Computed values

| compound | method | remark | Si-Cl distance in the transition state (breaking bond) [Å] | magnitude of the transition state's imaginary frequency (rigid slab) [cm-1] | net Bader charge on the adsorbate in the transition state [e] | zero-point correction to the forward barrier [eV] |
|---|---|---|---|---|---|---|
| the reaction SiClF3* → SiF3* + Cl* on Si-terminated ZrSi2(021) (axes c < a < b) | rev-vdW-DF2 | DFT didn't follow the whole path | 2.52 | 91 | -1.02 | -0.04 |